DFT results

Q: What does r2SCAN+rVV10 give for HfCp2Cl2 adsorbed on bare TiN(100) (non-dissociative adsorption, θ = 0.86 nm⁻²) (remark: the program warned about an electronic state)?
A: The shortest adsorbate–surface Cl–Ti distance is 2.67 Å, the largest Hf-Cl bond length change, adsorbed minus free molecule is 0.081 Å, the largest Hf-C bond length change, adsorbed minus free molecule is -0.052 Å and the largest C-C bond length change upon adsorption is 0.013 Å.

Task: estimate the r2SCAN+rVV10 result for WOCl4 adsorbed on bare anatase TiO2(101) (coverage 0.86 per nm², intact) (remark: partly dissociated, with a bond stretched by over 18%; at best metastable, as a reacted form is lower in r2SCAN+rVV10).
Answer: shortest adsorbate–surface Cl–Ti distance 2.42 Å, shortest adsorbate–surface W–O distance 1.91 Å, largest W-Cl bond length change, adsorbed minus free molecule 0.504 Å and largest W-O bond length change, adsorbed minus free molecule 0.009 Å